HSE06 predicts that an In dopant on a Bi site in ferroelectric strontium bismuth tantalum oxide has a nearest-neighbor In-O distance (charge state 0) of 2.13 Å, an In dopant offset from the lattice site at q = 0 of 0.27 Å, a nearest-neighbor In-O distance (charge state -2) of 2.44 Å and an In dopant offset from the lattice site at q = -2 of 0.34 Å.
DD-RSH-CAM predicts that an In dopant on a Si site in zirconium(IV) silicate (space group I4_1/amd, #141) (remark: this charge state isn't settled) has a nearest-neighbor In-O distance (charge state -3) of 2.06 Å and an In dopant offset from the lattice site at q = -3 of 0.67 Å.